First-principles data

BaF8Lu2 [C2] | PBE0 | total magnetic moment per atom 0.0 Bohr magnetons per atom
F2MoO [Cc] | r2SCAN+U | total magnetic moment per atom 0.0 Bohr magnetons per atom
NaH3F4 [R-3] | r2SCAN+rVV10 | total magnetic moment per atom 0.0 Bohr magnetons per atom
rubidium indium diselenide (RbInSe2) [I4/mcm] | r2SCAN | total magnetic moment per atom 0.0 Bohr magnetons per atom
F4LaRb [Pnma] | HSE06 | total magnetic moment per atom 0.0 Bohr magnetons per atom
IrK2O3 [Immm] | r2SCAN+rVV10 (remark: the magnetic order is undecided) | total magnetic moment per atom 0.0 Bohr magnetons per atom
CoGe2O6Sr [P63] | r2SCAN+U (remark: the magnetic order is undecided) | total magnetic moment per atom 0.3 Bohr magnetons per atom
Be2Os [I4/mmm] | PBE | total magnetic moment per atom 0.0 Bohr magnetons per atom
NiO3Rb4 [R3] | r2SCAN | total magnetic moment per atom 0.2 Bohr magnetons per atom
NiAs-type titanium monoselenide | r2SCAN | total magnetic moment per atom 0.0 Bohr magnetons per atom
MnSiTe2 [Pmn21] | r2SCAN+rVV10 | total magnetic moment per atom 0.0 Bohr magnetons per atom
Cd2Cs6O5 [C2/m] | r2SCAN+rVV10 | total magnetic moment per atom 0.0 Bohr magnetons per atom